Calculated properties

We ran HSEsol on a 2D sheet of HfS₆SnV in #8 (2 ML) and found that its theoretical band gap is 1.0 eV.

When the (100) surface of BaZnTiSe4 in P4/nbm (8.1 Å film) is calculated with HISS, the theoretical band gap is 3.1 eV.

We ran HSE06 on the (100) face of AgScSe₂ in #19 (4.0 Å slab) and found that its theoretical band gap is 2.7 eV.

We ran HSE06 on the (010) face of Ba₂O₆SrTa in #12 (9.1 Å slab) and found that its theoretical band gap is 0.0 eV.

We ran r2SCAN on the (001) surface of Ir2Co in I4/mmm (10.9 Å film) and found that its theoretical band gap is 0.0 eV.

We ran N12-SX on GaO₅SrTa in #15 and found that its theoretical band gap is 5.5 eV.

We ran evGW0@r²SCAN on ordered K₀.₅Rb₁.₅GeI₄ in #38 and found that its theoretical band gap is 1.3 eV.

When NiRhZn₂ in #225 is calculated with r2SCAN, the theoretical band gap is 0.0 eV.

When the (100) surface of CdSn2Te3 in I4/mmm (4.4 Å film) is calculated with PBEsol, the theoretical band gap is 0.8 eV.

When the (110) face of AlRhRuSi in #216 (10.4 Å slab) is calculated with HSE06, the theoretical band gap is 0.0 eV.

When the (110) face of CsCl-type CaPd (14.7 Å slab) is calculated with HSE06, the theoretical band gap is 0.0 eV.

When Pt₂SSeSnTe₄ in #8 is calculated with HSE06+D3(BJ), the theoretical band gap is 0.0 eV.

We ran optB88-vdW on the (100) surface of Ag8Sn3 in C2/m (4.5 Å film) and found that its theoretical band gap is 0.0 eV.

We ran LDA on α-HgNa and found that its theoretical band gap is 0.0 eV.

We ran HISS on the (11-20) face of NiPt₂Si₄ in #166 (5.7 Å slab) and found that its theoretical band gap is 0.0 eV.

We ran LDA on BeMg₃S₄ in #121 (remark: doubtful: the result may owe much to the strain of another method's geometry) and found that its theoretical band gap is 3.3 eV.

We ran PBEsol on the (11-20) face of AuCoSn₄ in #166 (13.4 Å slab) and found that its theoretical band gap is 0.0 eV.

We ran r2SCAN on the (100) face of Au₄InSb₂Sn in #139 (11.3 Å slab) and found that its theoretical band gap is 0.0 eV.

When BaO₃Pd in #12 is calculated with PBEsol, the theoretical band gap is 1.4 eV.

We ran HSE06 on Ta3V2Mo3 in Immm and found that its theoretical band gap is 0.0 eV.

When the (0001) face of Ir₂Sc₄Si in #166 (14.6 Å slab) is calculated with HSE06, the theoretical band gap is 0.0 eV.

We ran HSE06 on the (001) face of Au₆Cu₅In in #10 (6.6 Å slab) and found that its theoretical band gap is 0.0 eV.

When the (010) face of ordered Mg₀.₅Cd₀.₅Te in #12 (6.3 Å slab) is calculated with MS-B86bl, the theoretical band gap is 0.0 eV.

When a 2D sheet of P₂PdS₆ in #5 (2 ML) is calculated with HSE06+D3, the theoretical band gap is 1.5 eV.